Formula & Space group & System & Theory & Remark & Substitution energy [eV] \\
\hline
TaIr$_2$Cu & I4/mmm & Ru replacing Ir, sublattice concentration 1/16 & hybrid DFT (HSE06) & - & 0.97 \\
Ba$_2$Au$_6$ZnGa & R$\bar{3}$m & Cd replacing Ga, sublattice concentration 1/4 & optB88-vdW & doubtful: it includes the strain energy of another functional's geometry & 1.10 \\
Mg4IrZn & I4/m & Rh substituting for Ir, 1 in 10 & rev-vdW-DF2 & doubtful: it includes the strain energy of another functional's geometry & -0.07 \\
HfSe3 & P21/m & Rh substituting for Se (site 1 of 3), 1 in 24 & r2SCAN+D3(BJ)-ATM & doubtful: it includes the strain energy of another functional's geometry & 1.74 \\
TiMoMn$_4$ & F$\bar{4}$3m & Cd replacing Mn, sublattice concentration 1/16 & MS-PBEl & doubtful: it includes the strain energy of another functional's geometry & 2.22 \\
Fe5Si3 & P63/mcm & Cu substituting for Fe (8-fold site), 1 in 20 & DFT (PBEsol) & - & 1.01 \\
MgMnC2O6 & R-3 & Fe substituting for Mn, 1 in 4 & r2SCAN+rVV10 & doubtful: the run may have ended in a false, metastable or unconverged electronic or spin state & 1.94 \\
Ga$_3$PAsSb & Pmn2$_1$ & Pb replacing Ga (next to 1 As, 2 P and 1 Sb), sublattice concentration 1/12 & DFT (r2SCAN) & doubtful & 1.64 \\
ilmenite-type LiNbO$_3$ & R$\bar{3}$ & Ga replacing Li, sublattice concentration 1/8 & r2SCAN+D3(BJ)-ATM & - & 3.96 \\
Mg$_2$GeO$_4$ & I4$_1$/amd & Ti replacing Mg, sublattice concentration 1/8 & DFT (PBEsol) & doubtful & 1.38 \\
Pb$_2$Sn$_8$Se$_5$Te$_5$ & P1 & As replacing Te (site 2 of 5), sublattice concentration 1/10 & DFT (PBEsol) & - & 0.52 \\
Ti2ZnN & P63/mmc & Mg substituting for Ti, 1 in 16 & DFT (r2SCAN) & - & 1.63 \\